{"compound": "Mn2Sb (manganese antimonide)", "space_group": "P4/nmm", "system": "(100) face, t_film = 9.7 Å", "method": "DFT-PBEsol", "remark": "not the ground state; doubtful: the cells may differ in a second way, such as a distortion that only some of them made, so their differences needn't come from the stated change", "DOS within ~0.2 eV of E_F [states/eV per atom]": 1.173, "DOS spin polarization near E_F [%]": 7.47, "maximum local spin moment [Bohr magnetons]": 3.562}